DFT results

| Formula | Case | Theory | Nearest-neighbor distance averaged over all atoms [angstrom] | Separation of the outermost nuclei along the surface normal [angstrom] | a [angstrom] | Lattice constant b [angstrom] | Average bond length from S to its 3 closest atoms [angstrom] |
|---|---|---|---|---|---|---|---|
| BiSbSTe2 | 2D form | DFT-PBE | 2.921 | 7.272 | 4.247 | 7.361 | 2.756 |